Simulation summary

## MoS₄Te (P2/m, #10), +3% biaxial strain in the (100) plane, other dimensions held
HSEsol results
calculated band gap: 0.00 eV

## Ga₃Ge₂Mg₃Pt (P-62m, #189)
PET-OMAD-S (machine-learned potential) results
bulk modulus: 78 GPa

## chalcopyrite CuGaTe2 (I-42d)
PET-OMat-S+D3(BJ) (machine-learned potential) results
formation energy: -0.21 eV/atom
experimental value: formation enthalpy -168.2 kJ/mol

## calcium oxide (F-43m, #216)
r2SCAN results
formation energy: -2.97 eV/atom
experimental value: CaO (lime, Fm-3m): formation enthalpy -635.09 kJ/mol (298 K, calorimetry)